Computed values

Compound, Theory, Remark, E_b(1 ML) = (E_slab + N E_atom − E_ML/slab)/N [eV]
V lattice-matched in-plane to an Pt(111) substrate, rev-vdW-DF2, the same calculation in r2SCAN+rVV10 missed its lab check on wetting; the program warned about an electronic state, 5.55